When FePdPtTa [I-4m2] (+1% biaxial strain in the (001) plane) is calculated with r²SCAN, the density of states within about 0.2 eV of the Fermi energy is 0.726 states/eV per atom, the mean Fermi velocity ⟨vF⟩ is 2.890 10⁵ m/s, the spin polarisation of the electronic states near the Fermi level is -52.63 %, the highest spin moment of any atom is 2.627 μB, the energy relative to the unstrained structure is 2.968 meV per atom and the ⟨σ∥⟩ (tension positive) is 2.952 GPa.
We ran r²SCAN on BrI2Li2Na [I4/mmm] (at 2 GPa) and found that its a-axis length is 4.117 Å, its cell length c is 17.72 Å, its ρ_calc is 4.098 g/cc, its average nearest-neighbor distance ⟨dNN⟩ is 2.843 Å, its minimum first-shell distance around I is 2.921 Å and its longest I bond length in the first coordination shell is 3.084 Å.
We ran PBEsol on LiNOTi [P-6m2] and found that its hole effective mass mh* harmonically averaged over directions is 1.128 mₑ, its VRH shear modulus G is 72.59 GPa, its Hill-averaged Young's modulus is 192.6 GPa, its elastic tensor component C11 is 251.2 GPa and its elastic tensor component C12 is 201.8 GPa.
We ran MACE-MPA-0 (machine-learned potential) on Mg3S3SeZn [P3m1] and found that its E_form is -1.21 eV atom⁻¹.
We ran r²SCAN on ordered Zn0.5Hg0.5Te [P-4m2] and found that its lowest ω_opt(Γ) (< 0 if imaginary) is 29.43 cm-1, its isotropic average of the lattice thermal conductivity tensor at room temperature is 1.843 W/m·K, its c-axis lattice thermal conductivity at room temperature is 1.432 W/m·K and its mean phonon thermal conductivity κph at room temperature, excluding phonon-isotope scattering is 1.859 W/m·K.
We ran PBEsol on SeZr2 [P63/mmc] (+1.5% biaxial strain in the (11-20) plane) and found that its density of states within about 0.2 eV of the Fermi energy is 0.558 states/eV per atom, its energy relative to the unstrained structure is 6.431 meV per atom and its ⟨σ∥⟩ (tension positive) is 3.189 GPa.
When CuPt2W [P4/mmm] is calculated with LDA, the E_form is -0.28 eV atom⁻¹.
We ran HSEsol on BrCa2H2I [P4mm] and found that its calculated Eg (direct) is 4.747 eV.